Computed values

amorphous HfO2 on amorphous SiO2, Hf atom (bonded to 5 O at 1.93 to 2.19 Å and 1 H at 2.32 Å; bonded to the added H; 1.4 Å into the amorphous HfO2 from the interface) at an O vacancy with added H (charge +1; at the interface) in a stack by HSE06 (remark: one small model of the interface) -> net charge on Hf from ground-state IAO population analysis 1.53 e
amorphous HfO2 on amorphous In2O3, Hf atom (bonded to 5 O at 2.00 to 2.13 Å and 1 F at 2.35 Å; bonded to the added F; 3.3 Å into the amorphous HfO2 from the interface) at an O vacancy with added F (charge +1; 2.3 Å into the amorphous HfO2 from the interface) in a stack by HSE06 (remark: one small model of the interface) -> net charge on Hf from ground-state IAO population analysis 1.58 e
amorphous HfO2/monolayer WS2 stack, Hf atom (bonded to 6 O at 2.00 to 2.43 Å and 1 Cl at 2.44 Å; bonded to the added Cl; 2.6 Å into the amorphous HfO2 from the interface) at an O dangling bond (backed by two Hf) with Cl in place of the O (charge 0; 1.0 Å into the amorphous HfO2 from the interface) in a stack by HSE06 on HSE06+D3(BJ) geometries (remark: one small model of the interface) -> net charge on Hf from ground-state IAO population analysis 1.40 e